Compound  Space group  Theory  G [GPa]  Elastic modulus (E) [GPa]
Fe4 O9 Ti2  #1  r2SCAN+U  63  170
beta′-NbRu  -  r2SCAN meta-GGA  59  164
Sc8CoNi2  C2/m  r2SCAN meta-GGA  32  85
Bi1 Pd2 Te1  #187  r2SCAN meta-GGA  27  74